r2SCAN+D4 run on (H2S2)(Br2) (space group #2) finished: computed band gap Eg = 0.39 eV
r²SCAN run on PaPtGa (space group #62) finished: formation energy per atom = -0.91 eV per atom
r²SCAN run on Li4Ni3Cu2Ge3 (space group #156) finished: cell volume per atom = 11.8 Å^3/atom
r2SCAN+U run on Ba3Mo2O2(PO4)4 (space group #2) finished: D_calc = 4.29 g/cm3, E_hull (compound itself excluded from the hull) = -6 meV atom⁻¹
HSE run on Lu3InN4 (space group #221) finished: computed band gap Eg = 0.75 eV
r2SCAN+rVV10 run on Tl2SnTe2 (space group #8), no spin finished: D_calc = 7.83 g/cm3, energy of cohesion = 2.93 eV per atom
r2SCAN+rVV10 run on rhombohedral caesium germanium chloride, gap: G0W0, wavelength: 589, thickness: 500 finished: computed Kane energy at the minimum direct band gap = 5.56 eV
r2SCAN+rVV10 run on KNaLaNbO5 (space group #129) finished: D_calc = 4.53 g/cm3, E_hull (compound itself excluded from the hull) = -19 meV atom⁻¹, energy of cohesion = 6.00 eV per atom
GGA-PBE run on RhPd3 (space group #221) finished: formation energy per atom = 0.07 eV per atom
r²SCAN run on U3AsN4 (space group R-3m) finished: cell volume per atom = 15.4 Å^3/atom
r2SCAN+rVV10 run on KCaOs4P4 (space group #65) finished: formation energy per atom = -0.53 eV per atom
r²SCAN run on Fe5InO9 (space group P321) finished: computed band gap Eg = 1.57 eV